Task: estimate the DFT-r2SCAN result for Fe$_{12}$Sc$_{2}$P$_{7}$ in Pm, monoclinic.
Answer: cell volume per atom 12.1 Å³/atom